## 3C-silicon carbide in F-43m, carbon self-interstitial, 3C polytype, charge +1, spin 1/2, about D2 symmetry, nucleus: C with 1 C at 1.31 Å and 2 Si at 1.83 Å, part of the defect and with the most spin, mean of 2 alike
DFT-HSE06 results
isotropic ¹³C hyperfine coupling a: 17.8 MHz
axial ¹³C hyperfine coupling b (A∥ = a + 2b): 39.5 MHz
net spin on the atom (in its Voronoi cell): 0.351 electrons
net s spin on the atom (in its PAW sphere): 0.009 electrons
net p spin on the atom (in its PAW sphere): 0.186 electrons